Task: estimate the HSE06 result for a Sb dopant on a Se site (site 2 of 2) in Ag2HgSiSe3Te [Cm, no. 8] (1 of 12 replaced).
Answer: calculated widest gap near the Fermi level 0.217 eV and calculated gap between filled and empty levels 0.000 eV

Q: What does HSE06 give for Ag substituting for Zn in Mg2Cd2ZnS5 [Cm] (1 in 5)?
A: The calculated widest gap near the Fermi level is 2.132 eV, the calculated gap between filled and empty levels is 0.700 eV, the net spin moment of the cell is 1 μB and the largest spin moment on one atom is 0.244 μB.

Q: What does HSE06 give for an In dopant on a Pb site in Rb2PbO3 [Pnma, no. 62] (1 of 4 replaced) (remark: doubtful)?
A: The calculated widest gap near the Fermi level is 1.422 eV.

Q: What does N12-SX give for BaSb2P [C2/m, no. 12]?
A: The calculated widest gap near the Fermi level is 0.252 eV and the calculated gap between filled and empty levels is 0.252 eV.

Q: What does LDA give for CaIn2As2O7 [R32, no. 155]?
A: The calculated widest gap near the Fermi level is 2.642 eV and the calculated gap between filled and empty levels is 2.642 eV.

Task: estimate the LDA result for a Te dopant on a Sn site in cassiterite (tin dioxide) (1 of 8 replaced).
Answer: calculated widest gap near the Fermi level 0.871 eV and calculated gap between filled and empty levels 0.871 eV
Experiment gives SnO2 (P42/mnm) a band gap of 3.7 eV (n-type).

Q: What does HSE06 give for a Cu dopant on a Zn site (site 1 of 4) in Mg3HgZn4Te8 [P3m1, no. 156] (1 of 12 replaced) (remark: doubtful: the run may have ended in a false, metastable or unconverged electronic or spin state)?
A: The calculated widest gap near the Fermi level is 1.399 eV, the calculated gap between filled and empty levels is 0.000 eV, the net spin moment of the cell is 0.000 μB and the largest spin moment on one atom is 0.039 μB.

Q: What does LDA give for Fe substituting for Pb (site 2 of 2) in Pb3O4 [Pbam] (1 in 12) (remark: doubtful)?
A: The calculated widest gap near the Fermi level is 1.005 eV.
Experiment gives undoped Pb3O4 (P42/mbc) a band gap of 2.1 eV (diffuse reflectance spectroscopy).

Task: estimate the LDA result for Ga3AlAs4 [R3m, no. 160].
Answer: calculated widest gap near the Fermi level 0.467 eV and calculated gap between filled and empty levels 0.467 eV
As measured, Ga0.75Al0.25As (alloy, F-43m) has a band gap of 1.81 eV (film, 300 K, direct, reflectivity).

Task: estimate the HSE06 result for MnBi2GeS6 [R3, no. 146] (remark: not the ground state; doubtful: the moment doesn't fit the electron count, so bands are partly filled on this k-mesh).
Answer: calculated widest gap near the Fermi level 0.342 eV, calculated gap between filled and empty levels 0.000 eV and largest spin moment on one atom 3.904 μB

Q: What does r²SCAN+D4 give for a neutral Br interstitial in LiBrF4 [I-4, no. 82] (48-atom simulation cell) (remark: doubtful)?
A: The calculated widest gap near the Fermi level is 1.069 eV.

Q: What does HISS give for a neutral interstitial Cu atom in In6ReO12 [R-3, no. 148] (38-atom simulation cell) (remark: doubtful)?
A: The calculated widest gap near the Fermi level is 1.322 eV.